Computed values

At the r²SCAN+rVV10 level, barium strontium magnesium selenide (BaSrMgSe3) in Pnma shows an effective electron mass in the b direction of 0.34 m_e, an effective mass of electrons along the crystallographic a axis of 0.46 m_e and an electron effective mass along the c axis of 0.67 m_e.